Calculated properties

## AgPb2ClBr4 in C2/m
GGA-PBEsol results
formation energy: -0.91 eV/atom

## Ni2Sn3 in R-3c
BLYP results
remark: doubtful: it includes the strain energy of another functional's geometry
formation energy: 0.01 eV/atom

## Rb2CuAgHfTe4 in C222
r²SCAN results
formation energy: -0.89 eV/atom

## W2S3Te in C2/m
rev-vdW-DF2 results
formation energy: -0.71 eV/atom

## Al5P2As2Sb in R3m
GGA-PBEsol results
formation energy: -0.39 eV/atom

## Fe13Co2Pt in P4/mmm
optPBE-vdW results
remark: doubtful: it includes the strain energy of another functional's geometry
formation energy: -0.04 eV/atom

## Pt2PdSn6 in P-3m1
GGA-PBEsol results
formation energy: -0.47 eV/atom

## Cu4La3SbO4S2Se2 in I4mm
r²SCAN results
formation energy: -1.91 eV/atom

## Y6PtZn5 in Cmmm
r2SCAN+SOC results
remark: doubtful: it includes the strain energy of another functional's geometry
formation energy: -0.56 eV/atom

## Pb5Se4Te in I4/mmm
r²SCAN results
formation energy: -0.63 eV/atom

## Sc2Se3 in P21/m
PET-OMAD-S (machine-learned potential) results
formation energy: -1.69 eV/atom

## Pd2Cu in I4/mmm
PET-OMat-S (machine-learned potential) results
formation energy: -0.09 eV/atom

## TlInF3 in I4/mmm
LDA results
remark: doubtful: it includes the strain energy of another functional's geometry
formation energy: -2.28 eV/atom

## orthorhombic PdGe
r2SCAN+SOC results
remark: doubtful: it includes the strain energy of another functional's geometry
formation energy: -0.42 eV/atom

## Cs3RbTl2Cl10 in Pmm2
HSE results
formation energy: -1.46 eV/atom

## Ta4NbSe4 in I4/m
GGA-PBEsol results
formation energy: -0.58 eV/atom

## hexagonal Be3N2
SCAN+rVV10 results
remark: doubtful: it includes the strain energy of another functional's geometry
formation energy: -1.29 eV/atom
observed: formation enthalpy = -571.1 kJ/mol, or -1.184 eV/atom (hexagonal, 298.15 K)

## Sc5SiS4 in I4/m
HSE results
formation energy: -1.83 eV/atom

## Sc2Pd2Sn in P4/mbm
LAK results
remark: doubtful: it includes the strain energy of another functional's geometry
formation energy: -0.76 eV/atom

## Zr3O2 in R-3c
LDA results
remark: doubtful: it includes the strain energy of another functional's geometry
formation energy: -2.48 eV/atom

## Co2Ga2Sn in P-3m1
revTPSS results
formation energy: -0.20 eV/atom

## W2Mo4NbCrC8 in Cm
MACE-MPA-0 (machine-learned potential) results
formation energy: -0.08 eV/atom

## Mg4Rh2SnGe in P-6m2
HSE results
remark: doubtful: it includes the strain energy of another functional's geometry
formation energy: -0.56 eV/atom

## Hf3Nb3SnSi in R-3
BEEF-vdW results
remark: doubtful: it includes the strain energy of another functional's geometry
formation energy: -0.21 eV/atom

## Ga4Se3S2 in C2/m
MACE-MPA-0 (machine-learned potential) results
formation energy: -0.45 eV/atom

## ScTi2PtN in I4/mcm
GGA-PBEsol results
formation energy: -1.38 eV/atom

## Zr6GeBi2 in P-62m
LDA results
remark: doubtful: it includes the strain energy of another functional's geometry
formation energy: -0.56 eV/atom

## TiVO4 in Pmc21
rSCAN results
remark: doubtful: it includes the strain energy of another functional's geometry
formation energy: -2.97 eV/atom

## Ba4GeTeIBr in P2/m
SevenNet-l3i5 (machine-learned potential) results
formation energy: -1.49 eV/atom

## Zn3GeTe2F6 in C2
WC results
remark: doubtful: it includes the strain energy of another functional's geometry
formation energy: -1.67 eV/atom

## Li4Ti4Pt4AlGa3 in I4mm
r²SCAN results
formation energy: -0.58 eV/atom

## Be2GeSiAsP3 in P1
HSE results
formation energy: -0.36 eV/atom